* CeOsSi (001) surface (P4/nmm): r2SCAN surface energy per unit area 0.55 J m⁻²
* Ca2BN2H (Pnma), gap: HSE06, wavelength: 589, thickness: 500: r2SCAN with independent particles and HSE06's gap, at 589 nm real part of the refractive index at 589 nm (provided the direct gap exceeds the photon energy) 1.99, birefringence at 589 nm (if below the direct band gap) 0.213
* NaRh2Au2In7 (Cmm2): r2SCAN mass density 8.74 g/cm^3, decomposition energy ΔEd (compound minus competing phases) 85 meV atom⁻¹, cohesive energy per atom 3.29 eV per atom, D(EF) 0.47 per eV per atom
* Mg3BiN (P63/mmc): r2SCAN E_f -0.62 eV per atom